Within DFT-LDA, CsOsBr6 (space group R-3m) (at 1 GPa) is found to have a magnetic moment of 0.32 μB/atom. orthorhombic CuAg (space group Pmma) (keeping the AgAu lattice) was studied in HSE (remark: doubtful), where its mean Fermi velocity equals 12.94 10⁵ m/s. Within PBEsol+SOC, SrMnSO6 (space group P312) is found to have a largest spin moment on one atom of 2.634 μB and a largest orbital moment on one atom, in size of 0.019 μB. IrNi2Si4 (space group R-3m) was studied in PBEsol+DMFT, where its largest lasting moment of a d shell in the paramagnet equals 0.000 μB, its largest instantaneous moment of a d shell equals 0.974 μB and its mass enhancement of the quasiparticles equals 1.051. Within r²SCAN, hexagonal HoCo3Cu2 (space group P6/mmm) is found to have a magnetic moment of 1.38 μB/atom. Within CHGNet 0.3.0 (machine-learned potential), α-AgGaO2 (space group R-3m) (+1.6% uniaxial strain along [0001]) is found to have an energy relative to the unstrained cell of 2.514 meV/atom and a uniaxial stress, positive in tension of 4.161 GPa. Within r2SCAN+D3(BJ), monoclinic In3AlP3As (space group Cm) (biaxially strained by -1.2% in the (010) plane) is found to have a hole mass (harmonic mean over directions) of 0.222 m_e. Within r²SCAN, orthorhombic Ba3SiS (space group Imma) is found to have a hole mass (harmonic mean over directions) of 0.716 m_e, a shear modulus (Hill average) of 10.57 GPa, a Young's modulus (Hill average) of 28.20 GPa, a Poisson's ratio (Hill average) of 0.334 and a longitudinal speed of sound in a polycrystal of 3.309 km/s. Within r²SCAN, rhombohedral ordered Sn0.5Ge1.5C3 (space group R3m) is found to have a formation energy of 1.05 eV/atom. Within r²SCAN, orthorhombic Pd6AgAl2 (space group Fmmm) (keeping the Pd6CuAl2 lattice) is found to have a bulk modulus of 211 GPa. tetragonal CoNi3 (space group I4/mmm) was studied in MEAM (force field), where its lowest optical phonon at the zone centre (negative if imaginary) equals 151.3 cm⁻¹. Within HSE, tetragonal Ti2RuNi2Si5 (space group I4mm) (ordered I4mm structure with 69% unlike-atom pairs) (remark: doubtful: it includes the strain energy of another functional's geometry) is found to have an energy relative to the P4/mmm order of 9.284 meV/atom.